Calculated properties

Within r2SCAN+rVV10, AlNiMn in #194 (under uniaxial strain of +2% in the [1-100] direction) is found to have a density of states N(E) averaged over approximately E<sub>F</sub> ± 0.2 eV of 0.438 states/eV per atom, a spin polarization near E<sub>F</sub> of -7.80 % and a largest single-site spin moment (m<sub>max</sub>) of 3.662 μ_B. ordered HgSe<sub>0.25</sub>Te<sub>0.75</sub> in #121 was studied in PET-MAD-S 1.6 (machine-learned potential), where its bulk modulus B<sub>0</sub> equals 40 GPa.